Calculations on polar orthorhombic (Pca21) ZrO2 with Mo on 6.25% of the cation sites and compensating vacancies on 3.12% of the cation sites (stress-free, one quasi-random Zr29Mo2O64 cell, uniform polarization reversal through the tetragonal structure) with GGA-PBEsol (remark: the same calculation in r2SCAN+rVV10 missed its lab check; real films switch at far lower fields) yield an intrinsic switching field from the maximum slope of the energy path, forward of 9.9 MV/cm and a backward-switching intrinsic E_c, from the steepest gradient of the energy–polarization path of 7.1 MV/cm.
Calculations on polar orthorhombic (Pca21) ZrO₂ with Gd on 6.25% of the cation sites and compensating vacancies on 1.56% of the O sites ((001) film at -1% biaxial strain, one quasi-random Zr30Gd2O63 cell, uniform polarization reversal through the tetragonal structure) with LDA (remark: the same calculation in r2SCAN+rVV10 missed its lab check; real films switch at far lower fields) yield an intrinsic switching field from the maximum slope of the energy path, forward of 9.0 MV/cm and a backward-switching intrinsic E_c, from the steepest gradient of the energy–polarization path of 7.3 MV/cm.